Computed values

r2SCAN+rVV10 predicts that a Si atom (in C5H13O2Si; bonded to 2 O and C, and to O of the surface) of the adsorbed product of the step O-H* + Si(nPr)(OMe)3 → O-Si(nPr)(OMe)2* + MeOH on hydroxylated α-cristobalite SiO2(101) (single silanols, 4.9 OH/nm²) (θ = 0.61 nm⁻²) (remark: the product may have lower forms) has an internuclear distance of the silicon-oxygen bond of 1.64 Å, an internuclear distance of the silicon-carbon bond of 1.86 Å, an adsorbate–surface Si–O bond length of 1.62 Å and a Δz above the uppermost heavy atom of the adsorbate-free surface of 1.2 Å.